Calculated properties

Calculations on Au2Nb3 (I4/mmm, No. 139) with r²SCAN, from the Fermi surface yield an average unscreened plasma frequency of 4.22 eV.
With r²SCAN, we obtain for ordered Mg0.75Zn0.25O (Pm-3m, No. 221) a high-frequency dielectric constant ε_∞ (r2SCAN) of 3.42.
With G0W0 from r²SCAN, with spin-orbit coupling where it matters, averaged at 300 K, over all directions, we obtain for InSbSe (Pnma) an average electron effective mass (G0W0) of 0.172 m_e.
Calculations on Ca2Ga2S5 (Pbca) with r²SCAN yield a crystal density of 3.20 g/cm^3, an E_compound − E_competing phases of 29 meV atom⁻¹ and a cohesive energy of the solid of 4.28 eV atom⁻¹.
With r²SCAN, we obtain for silver orthoborate (Ag3BO3) (R-3c, No. 167) a static relative permittivity of 10.7.
With r²SCAN, we obtain for CdAu5Ca (I-4m2, No. 119) a crystal density of 13.54 g/cm^3, a cohesive energy of the solid of 3.34 eV atom⁻¹ and a density of states at the Fermi level of 0.308 per eV per atom.
With Meep, on r²SCAN, we obtain for IrZrLa (P4/nmm, No. 129) an extinction ratio of the wire grid at 365 nm of 30.1 dB and a pass-axis transmittance of the wire grid at 365 nm of 65 %.
With r²SCAN with independent particles and HSE06's gap, at 589 nm, we obtain for ordered AgAlTe0.5Se1.5 (C2, No. 5) a birefringence at 589 nm (if below the direct band gap) of 0.067 and a refractive index n at 589 nm (below the direct band gap) of 2.72.